Calculations on the reaction Hf(NEtMe)4 → Hf(NEtMe)3* + NEtMe* (Hf(NEtMe)4 = tetrakis(ethylmethylamido)hafnium) on clean TiC(100) surface (lateral cell area: 1.21 nm²) with rev-vdW-DF2//r²SCAN+rVV10 (remark: not checked against measurements) yield a ΔE_rxn (separated reactants → adsorbed products) of -1.85 eV.
Calculations on the reaction [C3H7O]* + Hf(NMe2)4 → NMe2* + [C3H7O]Hf(NMe2)3 (Hf(NMe2)4 = tetrakis(dimethylamido)hafnium) at a full inhibitor layer of isopropanol (bound by iPrOH → C3H7O* + ½ H2; 3.4 per nm²), less one molecule per cell, on clean Cu(111) surface (lateral cell area: 1.48 nm²) with optB88-vdW//r²SCAN+rVV10 (remark: not checked against measurements) yield a ΔE_rxn (separated reactants → adsorbed products) of -1.27 eV and a ΔE_rxn (separated reactants → separated products) of 0.05 eV.
Calculations on the reaction O-H* + MoO2(acac)2 → O-MoO2(acac)* + Hacac (MoO2(acac)2 = bis(acetylacetonato)dioxomolybdenum) at a full inhibitor layer of bis(dimethylamino)dimethylsilane (bound by SiMe2(NMe2)2 + H* → SiC4H12N* + C2H7N; 1.8 per nm²), less one molecule per cell, on amorphous Al2O3 with 7.2 OH per nm² (1.11 nm² cell) with rev-vdW-DF2//r²SCAN+rVV10 (remark: not checked against measurements; one patch of a glass that a learned potential made; the slab has a lower form) yield a ΔE_rxn (separated reactants → adsorbed products) of -1.48 eV and a ΔE_rxn (separated reactants → separated products) of -0.75 eV.
Calculations on the reaction Hf(NMe2)4 → HfC8H24N4(H)* (in which the surface's O-H bond parts, with what it took from the surface in brackets; Hf(NMe2)4 = tetrakis(dimethylamido)hafnium) at a full inhibitor layer of 1,2-ethanedithiol (bound by ethanedithiol + OH* → C2H5S2* + H2O; 3.3 per nm²) on amorphous HfO2 with 6.7 OH per nm² (1.19 nm² cell) with ωB97M-V//r²SCAN+rVV10 (remark: not checked against measurements; one patch of a glass that a learned potential made; other bonds change too) yield a ΔE_rxn (separated reactants → adsorbed products) of -1.32 eV.